Calculations on the reaction O-SiHMe2* + NH3 → O-SiMe2(NH2)* + H2 (co-reactant's ligand exchange; following O-H* + SiH2Me2 → O-SiHMe2* + H2; the grafted Si is bonded to one O of the surface) on α-cristobalite SiO2(101) with a single-silanol surface concentration of 4.9 × 10¹⁴ cm⁻² (A_cell = 1.63 nm²) with transition-state theory on HSE06-D3(BJ)//r2SCAN+rVV10 (remark: r2SCAN+rVV10 missed its lab check on barriers) yield a log10 of the rate of crossing the barrier in s⁻¹ (from the gas at 1 Torr, per free site, 100 °C) of -8.8, a log10 of the rate of crossing the barrier in s⁻¹ (from the gas at 1 Torr, per free site, 200 °C) of -6.8, a log10 of the rate of crossing the barrier in s⁻¹ (from the gas at 1 Torr, per free site, 300 °C) of -5.6, a log10 of the rate of crossing the barrier in s⁻¹ (from the gas at 1 Torr, per free site, 400 °C) of -4.7, a log10 of the rate constant of crossing the barrier in s⁻¹ (from the adsorbed state, 100 °C) of -7.6 and a log10 of the rate constant of crossing the barrier in s⁻¹ (from the adsorbed state, 200 °C) of -3.8.
With transition-state theory on RPBE//r2SCAN+rVV10, we obtain for the reaction GaCl3(g) + H* → GaCl2* + HCl(g) (exchange with a surface group; the two bonds swap partners) at a surface Ge atom on H-passivated Ge(110) (in-plane supercell area 1.36 nm²) (remark: not checked against measurements) a log10 of the rate of crossing the barrier in s⁻¹ (from the gas at 1 Torr, per free site, 300 °C) of -10.7, a log10 of the rate of crossing the barrier in s⁻¹ (from the gas at 1 Torr, per free site, 400 °C) of -8.8 and a log10 of the rate of crossing the barrier in s⁻¹ (from the gas at 1 Torr, per free site, 500 °C) of -7.3.